DFT results

Crystal & Space group & Functional & Result \\
\hline
Nb2W5 & R-3m & PET-OMat-S (machine-learned potential) & atomic volume 17 Å³/atom \\
rhombohedral MgTiCl6 & R-3 & SevenNet-l3i5 (machine-learned potential) & c44 21.07 GPa; Poisson's ratio (Hill) 0.170; longitudinal sound velocity v_l (polycrystalline) 4.092 km s⁻¹; isotropic aggregate V_S 2.581 km s⁻¹; elastic Debye temperature θ_D 295.0 K \\